{"formula": "4H-SiC", "case": "Si(C)-S(C), 4H polytype, charge 0, C1 symmetry", "xc": "HSE06 at r²SCAN's lattice", "mean distance from Si to 4 Si neighbours (for the defect's Si) [Å]": 2.148}